DFT results

amorphous oxide of Ga and Zn in the atomic ratio 2:1, Zn atom (bonded to 4 O; 2.32 Å from the defect) at interstitial H (charge +1; as a hydroxyl; nearest metals Zn at 2.3 Å, Ga at 2.4 Å, Ga at 2.9 Å, Zn at 3.0 Å and Ga at 3.1 Å) by r2SCAN (remark: such values missed their lab check; a learned potential made the glass; includes a lasting rearrangement of the glass) → ⁶⁷Zn quadrupole coupling C_Q (eQV_zz/h) 10.4 MHz, EFG asymmetry parameter η 0.65
amorphous oxide of In and Zn in the atomic ratio 2:1, Zn atom (bonded to 4 O; 2.97 Å from the defect) at interstitial H (charge -1; as H on metal; nearest metals In at 1.8 Å, In at 2.1 Å, In at 2.4 Å, Zn at 3.0 Å and Zn at 3.1 Å) by HSE06 on r²SCAN geometries (remark: such values missed their lab check; a learned potential made the glass; usually not the lowest form at this charge) → ⁶⁷Zn quadrupole coupling C_Q (eQV_zz/h) 27.9 MHz
amorphous oxide of Ga and Zn in the atomic ratio 1:5, Zn atom (bonded to 4 O at 1.92 to 2.07 Å), defect-free, quenched sample 6 by HSE06 on r²SCAN geometries (remark: such values missed their lab check; a learned potential made the glass) → ⁶⁷Zn quadrupole coupling C_Q (eQV_zz/h) -18.1 MHz
amorphous oxide of Ga and Zn in the atomic ratio 1:2, Zn atom (bonded to 4 O; 2.72 Å from the defect) at interstitial H (charge -1; as H on metal; nearest metals Zn at 1.6 Å, Zn at 1.7 Å, Zn at 2.0 Å, Zn at 2.7 Å and Zn at 3.4 Å) by LAK on r²SCAN geometries (remark: such values missed their lab check; a learned potential made the glass; usually not the lowest form at this charge) → ⁶⁷Zn quadrupole coupling C_Q (eQV_zz/h) -33.5 MHz
amorphous InGaZnO_x (In/Ga/Zn molar ratio 1/3/6), Zn atom (neighbours O at 1.96, 1.98, 1.98 and 2.09 Å; nearest metal Zn at 2.71 Å; 2.54 Å from the defect) at an O vacancy (charge +2; the missing O was bonded to 2 Ga and 2 Zn; nearest metals Zn at 2.1 Å, Ga at 2.5 Å, Zn at 2.5 Å, Ga at 3.3 Å and Ga at 3.3 Å) by HSE06 on r²SCAN geometries (remark: such values missed their lab check; a learned potential made the glass; includes a lasting rearrangement of the glass) → ⁶⁷Zn quadrupole coupling C_Q (eQV_zz/h) 14.2 MHz, EFG asymmetry parameter η 0.57
amorphous Ga-Zn oxide (Ga:Zn = 1:1), Zn atom (bonded to 4 O at 1.94 to 2.06 Å), defect-free, quenched sample 6 by HSE06 on r²SCAN geometries (remark: such values missed their lab check; a learned potential made the glass) → ⁶⁷Zn quadrupole coupling C_Q (eQV_zz/h) -14.5 MHz
amorphous oxide of In and Zn in the atomic ratio 1:2, Zn atom (bonded to 4 O; 3.54 Å from the defect) at interstitial H (charge +1; as a hydroxyl; nearest metals Zn at 2.4 Å, Zn at 2.4 Å, Zn at 2.5 Å, Zn at 2.6 Å and In at 2.8 Å) by LAK on r²SCAN geometries (remark: such values missed their lab check; a learned potential made the glass) → ⁶⁷Zn quadrupole coupling C_Q (eQV_zz/h) 25.6 MHz
amorphous InGaZnO_x (In/Ga/Zn molar ratio 2/1/3), Zn atom (bonded to 4 O; 3.37 Å from the defect) at interstitial H (charge -1; as a hydroxyl; nearest metals Zn at 2.5 Å, Zn at 2.6 Å, In at 2.8 Å, Ga at 3.0 Å and In at 3.2 Å) by HSE06 on r²SCAN geometries (remark: such values missed their lab check; a learned potential made the glass; it may ionize in a larger cell; metals trap two of the electrons, and in HSE06 such forms are almost never as stable as charge +1; includes a lasting rearrangement of the glass) → ⁶⁷Zn quadrupole coupling C_Q (eQV_zz/h) -24.4 MHz
amorphous InGaZnO_x (In/Ga/Zn molar ratio 1/1/2), Zn atom (bonded to 4 O; 1.72 Å from the defect) at an O vacancy (charge +2; the missing O was bonded to 1 Ga and 3 Zn; nearest metals Zn at 1.7 Å, Zn at 2.4 Å, Ga at 2.4 Å, Zn at 3.0 Å and Ga at 3.3 Å) by LAK on r²SCAN geometries (remark: such values missed their lab check; a learned potential made the glass; includes a lasting rearrangement of the glass) → ⁶⁷Zn quadrupole coupling C_Q (eQV_zz/h) -18.9 MHz
amorphous oxide of In and Zn in the atomic ratio 1:5, Zn atom (bonded to 4 O; 2.55 Å from the defect) at interstitial H (charge +1; as a hydroxyl; nearest metals Zn at 2.4 Å, Zn at 2.5 Å, Zn at 2.5 Å, Zn at 2.6 Å and Zn at 2.6 Å) by r2SCAN (remark: such values missed their lab check; a learned potential made the glass; includes a lasting rearrangement of the glass) → ⁶⁷Zn quadrupole coupling C_Q (eQV_zz/h) 26.7 MHz, EFG asymmetry parameter η 0.04
amorphous oxide of Ga and Zn in the atomic ratio 5:1, Zn atom (bonded to 3 O at 1.88 to 1.92 Å), defect-free, quenched sample 4 by HSE06 on r²SCAN geometries (remark: such values missed their lab check; a learned potential made the glass) → ⁶⁷Zn quadrupole coupling C_Q (eQV_zz/h) 49.7 MHz
amorphous oxide of In and Zn in the atomic ratio 1:3, Zn atom (bonded to 4 O and 1 H; to 4 O without the defect; 1.79 Å from the defect) at an O vacancy with one H 2.4 Å away (charge -1; as H on metal; the missing O was bonded to 1 In and 3 Zn; the metals nearest to the vacant site are In at 1.7 Å, Zn at 1.8 Å, Zn at 2.0 Å, Zn at 2.3 Å and In at 3.3 Å) by HSE06 on r²SCAN geometries (remark: such values missed their lab check; a learned potential made the glass; it may ionize in a larger cell; metals trap two of the electrons, and in HSE06 such forms are almost never as stable as charge +1) → ⁶⁷Zn quadrupole coupling C_Q (eQV_zz/h) 30.5 MHz
amorphous oxide of In and Zn in the atomic ratio 1:1, Zn atom (bonded to 4 O; 3.82 Å from the defect) at interstitial H (charge +1; as a hydroxyl; nearest metals In at 2.4 Å, Zn at 2.4 Å, In at 2.7 Å, Zn at 2.7 Å and In at 2.7 Å) by r2SCAN (remark: such values missed their lab check; a learned potential made the glass) → ⁶⁷Zn quadrupole coupling C_Q (eQV_zz/h) 15.0 MHz, EFG asymmetry parameter η 0.34
amorphous InGaZnO_x (In/Ga/Zn molar ratio 2/1/2), Zn atom (bonded to 4 O; 3.61 Å from the defect) at an O vacancy (charge +2; the missing O was bonded to 3 In and 1 Zn; nearest metals Zn at 2.0 Å, In at 2.2 Å, In at 2.6 Å, Zn at 2.8 Å and In at 3.2 Å) by r2SCAN (remark: such values missed their lab check; a learned potential made the glass) → ⁶⁷Zn quadrupole coupling C_Q (eQV_zz/h) -15.8 MHz, EFG asymmetry parameter η 0.41
amorphous InGaZnO4 of low density (5.24 g/cm³), Zn atom (bonded to 5 O; to 4 O without the defect; 3.97 Å from the defect) at an O vacancy with one H 3.1 Å away (charge -1; as H on metal; the missing O was bonded to 1 In, 2 Ga and 1 Zn; the metals nearest to the vacant site are Zn at 1.6 Å, In at 2.0 Å, Ga at 2.3 Å, In at 3.2 Å and Ga at 3.4 Å) by LAK on r²SCAN geometries (remark: such values missed their lab check; a learned potential made the glass; it may ionize in a larger cell; metals trap two of the electrons, and in HSE06 such forms are almost never as stable as charge +1) → ⁶⁷Zn quadrupole coupling C_Q (eQV_zz/h) 15.5 MHz
amorphous In-Ga-Zn oxide (In:Ga:Zn = 5:1:6), Zn atom (bonded to 4 O at 1.90 to 2.08 Å), defect-free, quenched sample 7 by r2SCAN (remark: such values missed their lab check; a learned potential made the glass) → ⁶⁷Zn quadrupole coupling C_Q (eQV_zz/h) -23.6 MHz, EFG asymmetry parameter η 0.58